| crystal | space group | functional | remark | heat of formation [eV per atom] | lab value |
|---|---|---|---|---|---|
| SrCaLa2Au | P4/mmm | SG4 | - | -0.14 | - |
| RbK2I3 | P-3m1 | HSE06 | - | -1.69 | - |
| LaAgGa6 | P4/mmm | PET-OMAD-S (machine-learned potential) | - | -0.30 | - |
| chalcopyrite ZnGeSb2 | I-42d | LDA | - | 0.02 | - |
| Pd6In3Hf2Ga | Cmmm | SevenNet-l3i5 (machine-learned potential) | - | -0.64 | - |
| Mg2CdZnO4 | R3m | r2SCAN | - | -2.14 | - |
| Cs3RbAu2P2 | Pm | HSE06 | - | -0.48 | - |
| GeSi13 | R3m | rVV10 | doubtful: it includes the strain energy of another functional's geometry | 0.01 | - |
| WRhCu4 | F-43m | HSE06 | - | 0.22 | - |
| NaLi2S9 | Imm2 | MS1 | doubtful: it includes the strain energy of another functional's geometry | -0.43 | - |
| ordered Mg0.8Cd0.2Se | R3m | LDA | - | -1.04 | - |
| InSn | P4/mmm | LDA | - | 0.03 | - |
| BaAg2SiS4 | I222 | AM05 | doubtful: it includes the strain energy of another functional's geometry | -0.86 | - |
| CaCrO4 | I41/amd | r2SCAN | - | -2.47 | formation enthalpy = -1379 kJ/mol (tetragonal) |
| Mg6InSn | P-6m2 | HSE06 | doubtful: it includes the strain energy of another functional's geometry | -0.11 | - |
| AlSc3GaN5 | R3m | PET-OMat-S (machine-learned potential) | - | -1.39 | - |